{"formula": "amorphous SiO2 surface bearing 4.1 OH groups per nm²", "case": "reaction O-H* + O-W(NtBu)2(NMe2)* → (O)2W(NtBu)2* + HNMe2 (later ligand exchange; following O-H* + W(NtBu)2(NMe2)2 → O-W(NtBu)2(NMe2)* + HNMe2; the grafted W is bonded to one O of the surface), surface cell area 1.45 nm²", "xc": "rev-vdW-DF2//r²SCAN+rVV10", "remark": "r2SCAN+rVV10 missed its lab check on barriers; may be largely strain; one patch of a glass that a learned potential made", "forward activation energy [eV]": 0.61, "backward barrier from the adsorbed products [eV]": 0.60, "ΔE‡_overall, largest rise from any state to a subsequent one, desorption step included [eV]": 0.72}
{"formula": "H-covered Si(001)-2×1, strained by −3.0% in its plane", "case": "reaction H* + H* → H2(g) (recombinative desorption) at the two atoms of one dimer (Si-H and Si-H), 2.22 nm² cell", "xc": "rev-vdW-DF2//r²SCAN+rVV10", "remark": "r2SCAN+rVV10 missed its lab check on barriers", "forward activation energy [eV]": 2.52, "backward barrier from the adsorbed products [eV]": 0.65}